According to r2SCAN+U, tetragonal Lu2CuO4 (I4/mmm) has a bulk modulus B of 171 GPa.

According to r2SCAN+rVV10, orthorhombic SrCaAu2As2 (Pnnm) has a bulk modulus B of 69 GPa.

According to r2SCAN, TaCo6Ni (P4/mmm) has a bulk modulus B of 227 GPa.

At the r2SCAN level, Ni11Ir (P4/mmm) shows a bulk modulus B of 226 GPa.

At the r2SCAN level, monoclinic YOsO4 (P2/c) shows a bulk modulus B of 141 GPa.

According to r2SCAN+U, monoclinic Cd2Mn3O8 (C2/m) has a bulk modulus B of 157 GPa.

At the r2SCAN level, MAX-phase Mn2GaC shows a bulk modulus B of 165 GPa.

At the r2SCAN level, BiZr2O2 (I4/mmm) shows a bulk modulus B of 142 GPa.